DFT results

K4ZrSe4 (P-43m) / r2SCAN with independent particles and HSE06's gap, at 589 nm / birefringence at 589 nm (if below the direct band gap) 0.000 / n at 589 nm (for ħω < direct Eg) 2.13
B3AsSe6 (R-3, rhombohedral) / r2SCAN with independent particles and HSE06's gap, at 589 nm / birefringence at 589 nm (if below the direct band gap) 0.341 / n at 589 nm (for ħω < direct Eg) 2.25
Rb2Te (P63/mmc) / r2SCAN with independent particles and HSE06's gap, at 589 nm / birefringence at 589 nm (if below the direct band gap) 0.038 / n at 589 nm (for ħω < direct Eg) 2.21
tin tungstate (SnWO4) (C2/c, monoclinic) / r2SCAN with independent particles and HSE06's gap, at 589 nm / birefringence at 589 nm (if below the direct band gap) 0.214 / n at 589 nm (for ħω < direct Eg) 2.36
wolframite-type magnesium molybdate / r2SCAN with independent particles and HSE06's gap, at 589 nm / birefringence at 589 nm (if below the direct band gap) 0.183 / n at 589 nm (for ħω < direct Eg) 2.32
MoNbCsO6 (Ima2, orthorhombic) / r2SCAN with independent particles and HSE06's gap, at 589 nm / birefringence at 589 nm (if below the direct band gap) 0.177 / n at 589 nm (for ħω < direct Eg) 2.23
β-antimony tetroxide (C2/c, monoclinic) / r2SCAN with independent particles and HSE06's gap, at 589 nm / birefringence at 589 nm (if below the direct band gap) 0.138 / n at 589 nm (for ħω < direct Eg) 2.20
TiNbSbO6 (P-1) / r2SCAN with independent particles and HSE06's gap, at 589 nm / birefringence at 589 nm (if below the direct band gap) 0.125 / n at 589 nm (for ħω < direct Eg) 2.45
ScSBr (Cmcm) / r2SCAN with independent particles and HSE06's gap, at 589 nm / birefringence at 589 nm (if below the direct band gap) 0.210 / n at 589 nm (for ħω < direct Eg) 2.26
NaSbO2 (C2/c) / r2SCAN with independent particles and HSE06's gap, at 589 nm / birefringence at 589 nm (if below the direct band gap) 0.236 / n at 589 nm (for ħω < direct Eg) 2.14
CsF5 (Imm2, orthorhombic) / r2SCAN with independent particles and HSE06's gap, at 589 nm / birefringence at 589 nm (if below the direct band gap) 0.667 / n at 589 nm (for ħω < direct Eg) 1.81
CsYCdSe3 (Cmcm) / r2SCAN with independent particles and HSE06's gap, at 589 nm / birefringence at 589 nm (if below the direct band gap) 0.166 / n at 589 nm (for ħω < direct Eg) 2.42
Hg6PF9Te4 (P3m1, trigonal) / r2SCAN with independent particles and HSE06's gap, at 589 nm / birefringence at 589 nm (if below the direct band gap) 0.012 / n at 589 nm (for ħω < direct Eg) 2.45
orthorhombic CaTiO3 (Pnma) / r2SCAN with independent particles and HSE06's gap, at 589 nm / birefringence at 589 nm (if below the direct band gap) 0.006 / n at 589 nm (for ħω < direct Eg) 2.32
MgBa3Te2F4 (I-4m2, tetragonal) / r2SCAN with independent particles and HSE06's gap, at 589 nm / birefringence at 589 nm (if below the direct band gap) 0.067 / n at 589 nm (for ħω < direct Eg) 2.11
BaLiBS3 (P21/c, monoclinic) / r2SCAN+rVV10 with independent particles and HSE06's gap, at 589 nm / birefringence at 589 nm (if below the direct band gap) 0.251 / n at 589 nm (for ħω < direct Eg) 2.23
ZrCu2Br6 (Cm, monoclinic) / r2SCAN+rVV10 with independent particles and HSE06's gap, at 589 nm / birefringence at 589 nm (if below the direct band gap) 0.285 / n at 589 nm (for ħω < direct Eg) 2.30
KBrCl4 (I4/mcm, tetragonal) / r2SCAN+rVV10 with independent particles and HSE06's gap, at 589 nm / birefringence at 589 nm (if below the direct band gap) 0.452 / n at 589 nm (for ħω < direct Eg) 2.32
karrooite (magnesium dititanate) / r2SCAN with independent particles and HSE06's gap, at 589 nm / birefringence at 589 nm (if below the direct band gap) 0.100 / n at 589 nm (for ħω < direct Eg) 2.15
indium antimonate (InSbO4) (I41md, tetragonal) / r2SCAN+rVV10 with independent particles and HSE06's gap, at 589 nm / birefringence at 589 nm (if below the direct band gap) 0.065 / n at 589 nm (for ħω < direct Eg) 2.03
ordered K2Se0.5S0.5 (I41/amd, tetragonal) / r2SCAN with independent particles and HSE06's gap, at 589 nm / birefringence at 589 nm (if below the direct band gap) 0.000 / n at 589 nm (for ħω < direct Eg) 1.86
cadmium phosphorus triselenide (Cd2P2Se6) (R-3, rhombohedral) / r2SCAN+rVV10 with independent particles and HSE06's gap, at 589 nm / birefringence at 589 nm (if below the direct band gap) 0.414 / n at 589 nm (for ħω < direct Eg) 2.94
TaCs3Se4 (Pnma, orthorhombic) / r2SCAN+rVV10 with independent particles and HSE06's gap, at 589 nm / birefringence at 589 nm (if below the direct band gap) 0.018 / n at 589 nm (for ħω < direct Eg) 2.21
LiCuS (P63/mmc) / r2SCAN+rVV10 with independent particles and HSE06's gap, at 589 nm / birefringence at 589 nm (if below the direct band gap) 0.547 / n at 589 nm (for ħω < direct Eg) 2.87
TiSrCl6 (P42/m, tetragonal) / r2SCAN+rVV10 with independent particles and HSE06's gap, at 589 nm / birefringence at 589 nm (if below the direct band gap) 0.041 / n at 589 nm (for ħω < direct Eg) 2.01
Sn3Na4F10 (C2/c, monoclinic) / r2SCAN with independent particles and HSE06's gap, at 589 nm / birefringence at 589 nm (if below the direct band gap) 0.065 / n at 589 nm (for ħω < direct Eg) 1.63
hexagonal GaInO3 (P63/mmc, hexagonal) / r2SCAN+rVV10 with independent particles and HSE06's gap, at 589 nm / birefringence at 589 nm (if below the direct band gap) 0.016 / n at 589 nm (for ħω < direct Eg) 1.98
ClF (P21/c) / r2SCAN+rVV10 with independent particles and HSE06's gap, at 589 nm / birefringence at 589 nm (if below the direct band gap) 0.639 / n at 589 nm (for ħω < direct Eg) 1.90
germanium disulfide (GeS2) (Ibam, orthorhombic) / r2SCAN+rVV10 with independent particles and HSE06's gap, at 589 nm / birefringence at 589 nm (if below the direct band gap) 0.306 / n at 589 nm (for ħω < direct Eg) 2.28
AgMoO2(AsO4) (P21/c) / r2SCAN with independent particles and HSE06's gap, at 589 nm / birefringence at 589 nm (if below the direct band gap) 0.235 / n at 589 nm (for ħω < direct Eg) 2.18
TaCaNaS4 (Pnma, orthorhombic) / r2SCAN+rVV10 with independent particles and HSE06's gap, at 589 nm / birefringence at 589 nm (if below the direct band gap) 0.115 / n at 589 nm (for ħω < direct Eg) 2.26
InRbClF3 (Cmcm, orthorhombic) / r2SCAN with independent particles and HSE06's gap, at 589 nm / birefringence at 589 nm (if below the direct band gap) 0.099 / n at 589 nm (for ħω < direct Eg) 1.54